DFT results

* hydroxylated (0001) surface of α-Al₂O₃ with a bridging OH density of 15.3 nm⁻², C atom (in C4H10AlO; bonded to 3 H and C; one of 2 alike) of the adsorbed product of the step O-AlEt2* + H2O2 → O-AlEt(OEt)* + H2O (earlier: AlEt3 monomer binds at O-H and loses Et as C2H6), θ = 0.73 nm⁻²: PBEsol ΔSCF on r2SCAN+rVV10 geometries (remark: its lab check passed, but had no case like this; the product may have lower forms) core-level C 1s binding energy (from the vacuum level of the adsorbate-free surface, calibrated to one measured line) 288.83 eV
* amorphous Si₃N₄ slab terminated by NH₂ (4.3 nm⁻²) and NH (4.3 nm⁻²), C atom (in a molecule with no bond to the surface; bonded to 3 H and O) of intact adsorbed MeOH, θ = 0.86 nm⁻²: PBEsol ΔSCF on r2SCAN+rVV10 geometries (remark: its lab check passed, but had no case like this; one small patch, and a learned potential made the glass; the surface is metastable, as it has a lower form) core-level C 1s binding energy (from the vacuum level of the adsorbate-free surface, calibrated to one measured line) 290.52 eV
* bare cubic TaN(100), distorted, C atom (bonded to 3 C and Ru) of intact adsorbed Ru(EtCp)2, coverage 0.65 per nm²: RPBE ΔSCF on r2SCAN+rVV10 geometries (remark: its lab check passed, but had no case like this; the thin slab distorts; the surface is metastable, as it has a lower form; a lower magnetic state wasn't used; partly dissociated, with a bond stretched by over 18%; the slab is probably too thin, so it may be 0.4 eV off; a bond of the surface opens) core-level C 1s binding energy (from the Fermi level, calibrated to one measured line) 284.77 eV
* bare Cu(110) surface, C atom (in CO; bonded to O, and to Cu of the surface) of the adsorbed product of the step CoCp(CO)2 → Co(C5H5)(CO)* + CO*, θ = 0.93 nm⁻²: PBEsol ΔSCF on r2SCAN+rVV10 geometries (remark: its lab check passed, but had no case like this; the product may have lower forms) core-level C 1s binding energy (from the Fermi level, calibrated to one measured line) 286.18 eV
* bare W(110) surface, C atom (bonded to O and W, and to 3 W of the surface; C-O 1.27 Å, C-W 2.23 Å, C-surface W 2.08 to 2.65 Å) of intact adsorbed W(CO)6, θ = 0.88 nm⁻²: r2SCAN ΔSCF on r2SCAN+rVV10 geometries (remark: its lab check passed, but had no case like this; partly dissociated, with a bond stretched by over 18%; at best metastable, as a reacted form is lower) core-level C 1s binding energy (from the Fermi level, calibrated to one measured line) 284.97 eV
* silanol-terminated SiO₂ (α-cristobalite, (101) face) with 4.9 single ≡Si–OH sites per nm², C atom (in C6H13O3V; bonded to 3 H and C; C-C 1.52 Å; one of 2 alike) of the adsorbed product of the step O-VO(OiPr)2* + H → O-VO(OiPr)(OCMe2)* + H2 (earlier: VO(OiPr)3 binds at O-H and loses OiPr as iPrOH), θ = 0.61 nm⁻²: PBEsol ΔSCF on r2SCAN+rVV10 geometries (remark: its lab check passed, but had no case like this; the product may have lower forms) core-level C 1s binding energy (from the vacuum level of the adsorbate-free surface, calibrated to one measured line) 289.78 eV
* silicon (100) surface (2×1) whose dimers each carry one hydrogen atom and one NH₂ group, with all the groups on the same side of the row, C atom (in C5H2F6O2; bonded to 2 C and O) of reacted hexafluoroacetylacetone (enol) (inserted into a surface Si-Si bond), θ = 0.85 nm⁻²: PBEsol ΔSCF on r2SCAN+rVV10 geometries (remark: its lab check passed, but had no case like this; other products may be lower; less sure, as electrons probably drifted into a level that the hole pulls down) core-level C 1s binding energy (from the vacuum level of the adsorbate-free surface, calibrated to one measured line) 291.06 eV
* bare monoclinic-phase HfO₂ (1̄11) substrate, C atom (in C2H5; bonded to 3 H and C) of the adsorbed product of the step GaEt3 → GaEt2* + Et*, θ = 0.76 nm⁻²: PBEsol ΔSCF on r2SCAN+rVV10 geometries (remark: its lab check passed, but had no case like this; the product may have lower forms) core-level C 1s binding energy (from the vacuum level of the adsorbate-free surface, calibrated to one measured line) 289.32 eV
* bare Cu2O(111), C atom (bonded to H and 2 O) of intact adsorbed HCOOH, coverage 0.81 per nm²: PBEsol ΔSCF on r2SCAN+rVV10 geometries (remark: its lab check passed, but had no case like this; another termination may be more stable; the surface is metastable, as it has a lower form; partly dissociated, with a bond stretched by over 18%; includes a rearrangement of the slab; less sure, as electrons probably drifted into a level that the hole pulls down) core-level C 1s binding energy (from the vacuum level of the adsorbate-free surface, calibrated to one measured line) 292.93 eV
* bare Mo(110) surface, C atom (in C14H20HfO; bonded to 3 H and Hf, and to 2 Mo of the surface) of reacted Hf(MeCp)2Me(OMe) (rearranged), θ = 0.65 nm⁻²: RPBE ΔSCF on r2SCAN+rVV10 geometries (remark: its lab check passed, but had no case like this; other products may be lower) core-level C 1s binding energy (from the Fermi level, calibrated to one measured line) 283.95 eV
* bare Pt(111) surface, C atom (in C12H9Co2O6; bonded to C and 2 Co, and to Pt of the surface) of reacted dicobalt hexacarbonyl tert-butylacetylene (split into C12H9Co2O6 (on Pt) and H (on Pt)), θ = 0.94 nm⁻²: RPBE ΔSCF on r2SCAN+rVV10 geometries (remark: its lab check passed, but had no case like this; other products may be lower) core-level C 1s binding energy (from the Fermi level, calibrated to one measured line) 283.44 eV
* bare RuAl (110) substrate, C atom (bonded to H, 2 C and Co, and to Ru of the surface) of intact adsorbed CoCp2, θ = 1.00 nm⁻²: r2SCAN ΔSCF on r2SCAN+rVV10 geometries (remark: its lab check passed, but had no case like this; partly dissociated, with a bond stretched by over 18%; may be in another magnetic state; at best metastable, as a reacted form is lower) core-level C 1s binding energy (from the Fermi level, calibrated to one measured line) 284.15 eV